DFT results

According to WC, Ta$_{4}$CdRh$_{11}$ [Ama2] (large pair separation) (remark: doubtful: it includes the strain energy of another functional's geometry) has a defect pairing energy (negative when pairing is favourable) of 0.048 eV.
According to r2SCAN meta-GGA, Ti$_{9}$Fe$_{2}$Au$_{16}$ [Imm2] (intermediate pair) (remark: doubtful: the cells may be in different spin or electronic states, so their differences needn't come from the stated change) has a defect pairing energy (negative when pairing is favourable) of -0.009 eV.
At the r²SCANh level, Bi$_{6}$S$_{11}$I [C2/m] (short dopant–dopant distance) (remark: doubtful: it includes the strain energy of another functional's geometry) shows a defect pairing energy (negative when pairing is favourable) of -1.889 eV.
At the PET-MAD-S 1.6 (machine-learned potential) level, Hf$_{2}$W$_{10}$Mo$_{9}$C$_{21}$ [P3] (intermediate pair) shows a defect pairing energy (negative when pairing is favourable) of 0.318 eV.
At the MS0 level, Sc$_{2}$Cu$_{2}$Hf$_{2}$AsS$_{7}$ [Pmc2$_{1}$] (large pair separation) (remark: doubtful: it includes the strain energy of another functional's geometry) shows a defect pairing energy (negative when pairing is favourable) of -0.018 eV.
According to DFT (PBEsol), HfSc$_{8}$Ge$_{3}$N$_{3}$ [P1] (short dopant–dopant distance) (remark: doubtful: the reference from which the result counts may be unsound) has a defect pairing energy (negative when pairing is favourable) of 0.172 eV.
At the MS-B86bl level, Ta$_{2}$AlRh$_{5}$ [Fmm2] (short dopant–dopant distance) (remark: doubtful: it includes the strain energy of another functional's geometry) shows a defect pairing energy (negative when pairing is favourable) of 0.681 eV.
According to HSE03, Zr$_{6}$Si$_{2}$O$_{15}$F [P1] (short dopant–dopant distance) (remark: doubtful: it includes the strain energy of another functional's geometry) has a defect pairing energy (negative when pairing is favourable) of 0.003 eV.